Compound  Symmetry  Case  Method  Result  experiment
Si4GeCSn2  Cm  +1.5% biaxial strain in the (001) plane  DFT-r2SCAN  distance from carbon to the furthest atom in its first coordination sphere 1.974 angstrom; strain along the (001) plane normal -1.036 %  -
fcc nickel  -  spins ferromagnetic  DFT-PBEsol  magnetization M 0.65 μB per atom  Ni (Fm-3m): saturation moment per atom 0.6 μB (bulk value)